Calculated properties

α-cristobalite SiO2(101) with 4.9 single silanols per nm², band of the skeletal bend at CH bonded to two C and Ru (mixed with the bend of CH bonded to two C and Ru; skeletal bend at Ru bonded to five C and two O; the higher in wavenumber of 2 such; one mode per cell) at the reacting site before the step O-Ru(C5H5)* + H2O → O-Ru(OH)* + CpH (earlier: RuCp2 binds at O-H and loses Cp as CpH), 1.6 nm² cell by rev-vdW-DF2 (remark: such values missed their lab check in r2SCAN+rVV10) -> harmonic wavenumber 799 cm-1
clean monoclinic HfO2(-111) surface, band of the torsion of CH3 bonded to N (the 3rd highest in wavenumber of 3 such; one mode per cell) at the reacting site after the step SiMe2(NMe2)2 → SiMe2(NMe2)* + NMe2*, A_cell = 1.3 nm² by r²SCAN+rVV10 (remark: such values missed their lab check in r2SCAN+rVV10; the product may have lower forms; less sure, as it couples to atoms that were held) -> harmonic wavenumber 303 cm-1